First-principles data

With r²SCAN, we obtain for Al$_6$RbSi$_2$F$_{27}$ (space group C2) a mean atomic volume of 11 Å³/atom. With r2SCAN+rVV10, we obtain for Tl$_2$S (dithallium sulfide) (space group P6$_3$/mmc) a compression modulus of 19 GPa.